First-principles data

r²SCAN gives Y2SiGeO7 (Cm) (remark: doubtful: it includes the strain energy of another functional's geometry) a ΔE_mix vs. C2/m Y2Si2O7 and C2/m Y2Ge2O7 of 5.819 meV atom⁻¹.